Hf6InSc2 (Immm) was studied in r²SCAN, where its average bond length from Hf to its 12 closest atoms equals 3.163 Å.
Al6HfZn3Zr2 (C2/m) was studied in r²SCAN, where its average bond length from Hf to its 12 closest atoms equals 2.858 Å and its average bond length from Zr to its 12 closest atoms equals 2.865 Å.